{"compound": "polar Pca2₁ Hf0.5Zr0.5O2 containing Ba on 3.12% of cation sites together with compensating O-site vacancies on 1.56% of O sites", "system": "(001)-oriented film at +3% epitaxial strain, biaxial, one Zr16Hf15BaO63 special quasirandom structure, uniform switching through the Pbcm phase, oxygen ions passing through the cation planes", "method": "r²SCAN+rVV10", "remark": "not checked against measurements", "switching barrier [meV per formula unit]": 156.7, "energy of the reversed state relative to the start, with the dopants left in place [meV per formula unit]": 1.4, "spontaneous polarization (half the charge switched along c) [μC/cm²]": 71.5}
{"compound": "polar Pca2₁ HfO2 containing Lu on 6.25% of cation sites together with compensating O-site vacancies on 1.56% of O sites", "system": "(001)-oriented film at 0% epitaxial strain, biaxial, one Hf30Lu2O63 special quasirandom structure, uniform switching through the Pbcm phase, oxygen ions passing through the cation planes", "method": "PBEsol", "remark": "not checked against measurements", "switching barrier [meV per formula unit]": 171.1, "energy of the reversed state relative to the start, with the dopants left in place [meV per formula unit]": 2.4, "spontaneous polarization (half the charge switched along c) [μC/cm²]": 67.0}
{"compound": "wurtzite AlN alloyed with Be and Zr at 8.33% and 8.33% of the cation sites, respectively", "system": "σ = 0, Al40Be4Zr4N48 SQS (one configuration), lowest path found for P reversal of 48 f.u., no constraint on the path", "method": "r2SCAN", "remark": "not checked against measurements", "switching barrier [meV per formula unit]": 72.2}
{"compound": "wurtzite ZnO with Ca on 8.33% of the cation sites", "system": "(0001) film at +2% biaxial strain, one quasi-random Zn44Ca4O48 cell, lowest unconstrained path found for polarization reversal in 48 formula units", "method": "r²SCAN+rVV10", "remark": "not checked against measurements", "switching barrier [meV per formula unit]": 47.4}
{"compound": "ZrO2:(Ba,Mo) in the polar Pca2₁ phase, on 3.12% and 3.12% of cation sites respectively", "system": "σ = 0, Zr30BaMoO64 SQS (one configuration), lowest path found for P reversal of 32 f.u., no constraint on the path", "method": "r2SCAN", "remark": "not checked against measurements", "switching barrier [meV per formula unit]": 9.7}
{"compound": "polar Pca2₁ HfO2 containing Er on 6.25% of cation sites together with compensating O-site vacancies on 1.56% of O sites", "system": "(001) film, +2% biaxial strain, Hf30Er2O63 SQS cell, homogeneous polarization switching via the tetragonal phase", "method": "HSE06 on r²SCAN+rVV10 geometries", "remark": "not checked against measurements; the tetragonal structure is no minimum here, so the path may pass by others", "switching barrier [meV per formula unit]": 51.5}
{"compound": "wurtzite Al0.75Sc0.25N with Hf on 4.17% of the cation sites and C on 4.17% of the anion sites", "system": "stress-free, one quasi-random Al34Sc12Hf2C2N46 cell, uniform polarization reversal through the layered hexagonal structure", "method": "PBEsol", "remark": "not checked against measurements", "switching barrier [meV per formula unit]": 72.9, "energy of the reversed state relative to the start, with the dopants left in place [meV per formula unit]": 1.0, "spontaneous polarization (half the charge switched along c) [μC/cm²]": 108.2}
{"compound": "wurtzite AlN alloyed with Be and Sn at 8.33% and 8.33% of the cation sites, respectively", "system": "zero stress, one Al40Be4Sn4N48 SQS supercell, coherent switching path through the planar layered-hexagonal structure", "method": "r2SCAN", "remark": "not checked against measurements", "switching barrier [meV per formula unit]": 262.2, "energy of the reversed state relative to the start, with the dopants left in place [meV per formula unit]": 1.1, "spontaneous polarization (half the charge switched along c) [μC/cm²]": 133.1}